First-principles data

Q: What does RPBE give for Co_5 on TiN(111) capped by a full O layer in the would-be N positions, one third of it H-covered (unreacted with the surface) (remark: the same calculation in r2SCAN+rVV10 missed its lab check; a larger cell may hold a lower, longer shape; rests on an intact structure that is metastable against reacting with the surface; an idealized termination; the flat form isn't level)?
A: The energy of the heaped or upright form less the flat-lying form is -0.66 eV.

Q: What does G0W0@ωB97X-D3(BJ)//ωB97X-D3(BJ) give for gaseous Ta(SiMe3)Cl4 (name: tetrachloro(trimethylsilyl)tantalum) (remark: not checked against measurements)?
A: The binding energy of occupied level 7 (counted from the highest, with levels of like energy grouped) is 12.7 eV, the binding energy of occupied level 8 (counted from the highest, with levels of like energy grouped) is 12.9 eV, the binding energy of occupied level 9 (counted from the highest, with levels of like energy grouped) is 13.4 eV, the binding energy of occupied level 10 (counted from the highest, with levels of like energy grouped) is 13.7 eV, the binding energy of occupied level 11 (counted from the highest, with levels of like energy grouped) is 13.7 eV and the binding energy of occupied level 12 (counted from the highest, with levels of like energy grouped) is 14.0 eV.

Q: What does r²SCAN-D4//ωB97X-D3(BJ) give for Rh(hfac)(CO) + H2O → RhH(hfac)(OH)(CO) (gas phase, oxidative addition) (hfac: hexafluoroacetylacetonate) (remark: the same calculation in ωB97M-V missed its lab check on activation energies)?
A: The activation enthalpy at 298 K (from separated reactants, singlet path) is -22.8 kJ/mol.

Q: What does RPBE//r²SCAN+rVV10 give for the reaction Mg(OiPr)* + F* → Mg vacancy + MgF(OiPr)(g) at a top Mg atom (originally bonded to 5 F) on MgF2(110) (1.58 nm² cell) (remark: not checked against measurements)?
A: The desorption energy of the etch product is 3.95 eV.

Task: estimate the HSE06+D3(BJ) result for a V_S–F complex near the a-HfO2/1L-WS2 interface (1.5 Å into the monolayer WS2 from interface 1) (remark: one site in one model; one charge is only metastable; includes a wider rearrangement of the stack; its depth differs with its charge; this method missed its lab check).
Answer: transition level above valence band of monolayer WS2 (-2/-3) 2.15 eV

Task: estimate the DD-RSH-CAM result for Pd on Si's site in zinc-blende GeSi in F-43m.
Answer: distance from the Pd atom to its nearest neighbour, Ge (charge +1) 2.44 Å and displacement of the Pd atom from the lattice site (charge +1) 0.00 Å

Q: What does HSE06 on r²SCAN geometries give for an O atom (bonded to 2 In and 1 Ga; 3.05 Å from the defect) at interstitial H (charge -1; as H on metal; nearest metals In at 1.9 Å, In at 1.9 Å, Ga at 2.3 Å, In at 3.2 Å and Ga at 3.3 Å) in a-In-Ga-O (cation ratio In:Ga = 2:1) (remark: such values missed their lab check; a learned potential made the glass; usually not the lowest form at this charge)?
A: The quadrupole coupling C_Q of ¹⁷O is 4.31 MHz.

Task: estimate the PBEsol on rescaled r²SCAN geometries result for cleavage through a sheet of Sc on Ga sites in the (10-10) plane of GaN in P63mc (wurtzite structure, 1.51 Sc per nm² or 1 per 4 primitive cells of the plane, neutral cell, cut between atomic planes 1.84 Å apart, with Ga and N outermost on both sides) (remark: not checked against measurements).
Answer: change in the relaxed work of separation per Sc atom (its segregation energy from the crystal to the new surface, negative if it embrittles) -0.46 eV, relative change in the relaxed work of separation (from the pure crystal's) -3.2 % and relaxed work of separation (both faces together) 3.43 J/m²

Q: What does r²SCAN give for interstitial O (O_i) in trigonal NNb2 in #162 (under 1 bar of O2, if no compound forms) (remark: not checked against measurements; beyond the dilute limit, so only a formal value)?
A: The log10 of the solubility in O atoms per host atom (100 °C) is 30.8, the log10 of the solubility in O atoms per host atom (400 °C) is 14.7 and the log10 of the solubility in O atoms per host atom (800 °C) is 7.3.

Q: What does PBEsol give for the fcc Cu Σ9 (221)/[1-10] symmetric tilt GB with S substituted for Cu (one S atom per 0.39 nm² of boundary, pulled along its normal at 0 K with the lateral lattice held, 80-site bicrystal 5.1 Å across at its narrowest with boundaries 12 Å apart, strain counted from the clean bicrystal's length, tension positive)?
A: The normal stress (at 0% strain) is -0.3 GPa, the normal stress (at 3% strain) is 5.2 GPa, the normal stress (at 6% strain) is 9.5 GPa, the normal stress (at 9% strain) is 12.5 GPa, the normal stress (at 10.5% strain) is 13.2 GPa and the normal stress (at 11.25% strain) is 13.4 GPa.

Task: estimate the r²SCAN molecular dynamics result for one impact of a neutral 25 eV Ar atom on Si(111):H (one H per top Si atom) after exchange of 7.8 H per nm² for F (incident along the normal, on a line that passes 1.72 Å from F 1.6 Å above the top and 1.72 Å from Si at the top, slab at 0 K, depths below the host's highest atom, negative above it) (remark: one trajectory, not a mean).
Answer: kinetic energy of the slab (at 295.6 fs) 5.69 eV and kinetic energy of the slab (at 379.6 fs) 5.68 eV

Task: estimate the r²SCAN+rVV10 result for the reaction La-O + HCl → La-Cl + H-O of one molecule with one La-O bond in LaAlO3 in the amorphous state (at one 2.7 Å bond picked as typical, with the attacked La bonded to 7 O, and the leaving O to 2 Al and 2 La at angles of 77°, 92° and 134° to the bond) (remark: this method missed its lab check on reaction energies; a learned potential made the glass; other bonds change too; the search is unsure in glasses with a metal; the molecule falls apart with no barrier; the attacked bond doesn't fully break; includes a lasting rearrangement of the glass).
Answer: reaction energy (from the free gas and the empty glass, negative if favourable) -0.40 eV